DFT results

CdZn2Te3 (Cc) by DFT (r2SCAN) → density ρ 5.66 g/cc, formation energy with respect to competing phases 6 meV per atom, cohesive energy (E_coh) 2.36 eV per atom
NbRh (Pmma) by DFT (r2SCAN) → density ρ 10.39 g/cc, formation energy with respect to competing phases 5 meV per atom, cohesive energy (E_coh) 6.38 eV per atom, density of states at the Fermi level 0.83 per eV per atom
SrCa7Zn8O16 (Cm) by r²SCANh → theoretical Eg 3.58 eV
SrB4Se7 (110) (Pmn21) by DFT (r2SCAN) → surface energy 0.40 J m⁻²